Co segregant at the coincidence interface between Cu(111) and β-Si3N4(0001), minimum-energy site, areal solute density 1/0.50 nm⁻², commensurate 9:1 surface cells, θ = 0°, ε(Si3N4) = -0.3%, -0.3% by r²SCAN (remark: an idealized interface, with no sites tried inside the Si3N4) → minimum Co-N distance from the solute 1.94 Å, minimum Co-Si distance from the solute 2.40 Å, minimum Co-Cu distance from the solute 2.45 Å, Q_Bader(Co solute) 0.25 e, on-site moment of the Co solute by Hirshfeld population analysis 1.53 μ_B, V_Voronoi of the Co solute 12.0 Å^3